Simulation summary

With r²SCAN+rVV10, we obtain for C₁₉H₂₄N₄O₃ (P1) an electrons per atom (filled shells, N 2p) of 3.7 and a band centre from the valence band top (filled shells, N 2p) of -4.08 eV.